First-principles data

| Compound | Case | Theory | Minimum Si-Ir distance from the solute [Å] | Bader charge of solute Si [e] | Volume of the Voronoi polyhedron around the Si solute [Å^3] |
|---|---|---|---|---|---|
| Si at the Σ5 (210)[001] symmetric tilt grain boundary in fcc Ir | most stable site, one solute atom per 0.83 nm² | r²SCAN | 2.33 | 1.39 | 14.3 |